Computed values

compound & system & method & remark & apparent barrier (transition state vs. separated reactants) [eV] \\
\hline
native cobalt oxide, modelled as wurtzite CoO(0001) with 5.7 bridging OH/nm² & reaction Mo(cht)(CO)3 → C10H7MoO3* + H* (by C-H scission, and then H2O leaves to the gas, taking the surface's OH with it; Mo(cht)(CO)3 = tricarbonyl(cycloheptatriene)molybdenum), 1.40 nm² cell & r2SCAN+rVV10 & this method missed its lab check on barriers; a lower path may exist & 0.21 \\